First-principles data

| Compound | Symmetry | Functional | Cell volume per atom [Å³ per atom] |
|---|---|---|---|
| Mg2CuZnO4 | Pmmm | MACE-MPA-0 (machine-learned potential) | 10 |